Formula	Symmetry	Functional	Result
Mo2Ti2CN3	P3m1, No. 156	MACE-MPA-0 (machine-learned potential)	elastic constant C44 80.12 GPa
Hf3W3C5	Cm, No. 8	PET-OMat-S (machine-learned potential)	volume 12.3 Å³ per atom